Ba3Ta2O7 (I4/mmm) | TM | DOS near EF (about ±0.4 eV) 0.266 states/eV per atom
Ti2Nb3CN4 (P-6m2), neutral Nb vacancy (site 2 of 2), 40-atom cell | DFT-PBEsol | DOS near EF (about ±0.4 eV) 0.458 states/eV per atom